DFT results

- Cu(111) (clean surface), N atom (bonded to 2 H and C, and to Cu of the surface; one of 2 alike) of intact adsorbed ethylenediamine, coverage 1.14 per nm²: r2SCAN on r2SCAN+rVV10 geometries initial-state Bader charge of N (no core hole) -1.19 e, N Bader charge (core-hole state, incl. hole charge) -1.29 e, Bader electrons gained by the adsorbate upon core-hole creation (overestimates the charge transfer) 0.50
- SiO2(101) (α-cristobalite, single SiOH: 4.9 nm⁻²), N atom (in C8H26N4Zr; bonded to H, 2 C and Zr; donating an H bond to O) of reacted Zr(NMe2)4 (turned into C8H26N4Zr (with H2 from the slab, on O)), coverage 0.61 per nm²: r2SCAN on r2SCAN+rVV10 geometries (remark: other products may be lower) initial-state Bader charge of N (no core hole) -1.25 e, N Bader charge (core-hole state, incl. hole charge) -1.22 e, Bader electrons gained by the adsorbate upon core-hole creation (overestimates the charge transfer) 0.13
- beta-trisilicon tetranitride, Si-site Re (Re_{Si}), charge -1, atom: N with 2 Si at 1.68 to 1.69 Å and 1 Re at 1.90 Å, 1.9 Å from the defect: r2SCAN meta-GGA ground-state partial charge on nitrogen from Bader analysis -2.00 e, defect-induced change in the Bader charge on nitrogen 0.31 e
- wurtzite aluminium nitride, N antisite on the Al site (N_{Al}), charge 0: r2SCAN meta-GGA mean Bader charge per atom for 3 N atoms lying 2.9 Å from the defect center -2.39 e, Bader effective charge of an individual N atom at a distance of 3.1 Å from the defect center -2.31 e, mean Bader charge per atom for 2 Al atoms lying 3.1 Å from the defect center 2.39 e, mean Bader charge per atom for 2 Al atoms lying 3.2 Å from the defect center 2.40 e, Bader effective charge of an individual Al atom at a distance of 3.9 Å from the defect center 2.40 e, mean Bader charge per atom for 2 Al atoms lying 4.0 Å from the defect center 2.40 e
- bare W(110), N atom (bonded to 2 C and Hf, and to W of the surface; one of 3 alike) of intact adsorbed HfCp(NMe2)3, coverage 0.88 per nm²: r2SCAN on r2SCAN+rVV10 geometries initial-state Bader charge of N (no core hole) -1.29 e, N Bader charge (core-hole state, incl. hole charge) -1.23 e, Bader electrons gained by the adsorbate upon core-hole creation (overestimates the charge transfer) 0.62, max–min spread in initial-state N 1s chemical shifts among like atoms 0.20 eV
- amorphous InGaZnO4 with 6.9 OH per nm², N atom (in C11H24N3Zr; bonded to H, 2 C and Zr; donating an H bond to O) of reacted ZrCp(NMe2)3 (turned into C11H24N3Zr (with H from the slab, on Ga and O)), coverage 0.86 per nm²: r2SCAN on r2SCAN+rVV10 geometries (remark: one small patch, and a learned potential made the glass; the surface is metastable, as it has a lower form; other products may be lower) initial-state Bader charge of N (no core hole) -1.26 e, N Bader charge (core-hole state, incl. hole charge) -1.22 e, Bader electrons gained by the adsorbate upon core-hole creation (overestimates the charge transfer) 0.13
- bare CoSi2(111), ending in a Si-Co-Si trilayer, N atom (bonded to 2 C and Hf, and to Si of the surface; one of 3 alike) of intact adsorbed HfCp(NMe2)3, coverage 0.91 per nm²: r2SCAN on r2SCAN+rVV10 geometries initial-state Bader charge of N (no core hole) -1.50 e, N Bader charge (core-hole state, incl. hole charge) -1.32 e, Bader electrons gained by the adsorbate upon core-hole creation (overestimates the charge transfer) 0.56, max–min spread in initial-state N 1s chemical shifts among like atoms 0.05 eV
- added nitrogen atom in amorphous MoN, in one cell, at the highest saddle of the easiest endless path, with nearby atoms Mo 1.86, Mo 2.03, Mo 2.26 Å away: r2SCAN meta-GGA (remark: a learned potential made the glass) q_Bader(N) -1.11 e, N partial volume (approx.) 5.6 Å^3, largest displacement magnitude among host atoms (on N) 1.66 Å
- wurtzite GaN in P63mc, Zr on Ga's site, charge +1: r2SCAN meta-GGA mean Bader charge per atom for 4 N atoms lying 2.1 Å from the defect center -1.66 e, Bader effective charge of an individual N atom at a distance of 3.1 Å from the defect center -1.63 e, mean Bader charge per atom for 6 Ga atoms lying 3.2 Å from the defect center 1.61 e, mean Bader charge per atom for 6 Ga atoms lying 3.3 Å from the defect center 1.61 e
- aminated monoclinic HfO2(001) slab with 3.8 NH2 and 3.8 OH per nm², both in bridge sites, surface N atom (bonded to 3 H and Hf; donating an H bond to O; 0.9 Å above the adsorbate-free surface's top heavy atom) beside reacted acetylacetone (enol) (split into C5H7O2 (on Hf) and H (on N)), coverage 0.95 per nm²: r2SCAN on r2SCAN+rVV10 geometries (remark: the surface is metastable, as it has a lower form; other products may be lower) initial-state Bader charge of N (no core hole) -1.28 e, N Bader charge (core-hole state, incl. hole charge) -1.34 e
- bare (-111) surface of monoclinic ZrO2, N atom (in C3H10NSi; bonded to H and Si, and to 2 Zr of the surface) of reacted SiMe3(NHSiMe3) (split into C3H9Si (on O) and C3H10NSi (on Zr)), coverage 0.75 per nm²: r2SCAN on r2SCAN+rVV10 geometries (remark: other products may be lower) initial-state Bader charge of N (no core hole) -1.77 e, N Bader charge (core-hole state, incl. hole charge) -1.47 e, Bader electrons gained by the adsorbate upon core-hole creation (overestimates the charge transfer) 0.28
- hafnium zirconate in Pc, N-vacancy pair (N_{O}–v_{O}), polar orthorhombic phase, Hf and Zr in alternate (001) planes, charge -1, on the O site with 2 Hf at 2.12 to 2.24 Å and 2 Zr at 2.15 to 2.26 Å and the O site with 2 Hf at 2.13 to 2.25 Å and 2 Zr at 2.13 to 2.26 Å, atom: N with 2 Hf at 2.08 to 2.13 Å, 2 Zr at 2.11 to 2.23 Å and 3 O at 2.59 to 2.70 Å, part of the defect: r2SCAN meta-GGA ground-state partial charge on nitrogen from Bader analysis -1.70 e